## amorphous 1:1:2 indium-gallium-zinc oxide, In atom (bonded to 5 O at 2.10 to 2.17 Å), defect-free, quenched sample 8
HSE06 on r2SCAN geometries results
remark: such values missed their lab check, which had only other elements; a learned potential made the glass
QCC C_Q for In-115: 162 MHz

## F diffusion along the Σ9 (114)[1-10] symmetric tilt grain boundary in bcc W
r2SCAN results
remark: this method missed its lab check
relative energy of substitutional F, referenced to the most stable F state there: 1.04 eV
energy penalty for interstitial occupancy by F relative to its most stable state there: 0.00 eV

## an Al vacancy near the interface of Si3N4 on the polar faces of Al0.25Ga0.75N, 5.8 Å into the Al0.25Ga0.75N from interface 1, the metal face, (0001), of Al0.25Ga0.75N against Si3N4, at a site bonded to 4 N
HISS results
remark: one site in one model; a metastable level in HSE06; the defect moves or rebonds away from this site; the same calculation in HSE06 missed its lab check
Fermi level position above the Al0.25Ga0.75N VBM where the stable charge state changes between +3 and +2: 1.76 eV
Fermi level position above the Al0.25Ga0.75N VBM where the stable charge state changes between +2 and +1: 1.37 eV
Fermi level position above the Al0.25Ga0.75N VBM where the stable charge state changes between +1 and 0: 0.97 eV

## HfO4Zr (Pc), Y-for-Hf substitution next to a C-for-O substitution (YHf–CO), an ordered alloy, in its lowest form at each charge
HSE06 results
remark: the pair may not be bound; its two charges lie on unlike sites or axes; not checked against measurements
(-1/-2) charge transition level above the VBM: 3.47 eV
pressure coefficient of the (-1/-2) transition level relative to the valence band maximum: 18 meV/GPa
d(EC − ET)/dp, -1/-2 level: -8 meV/GPa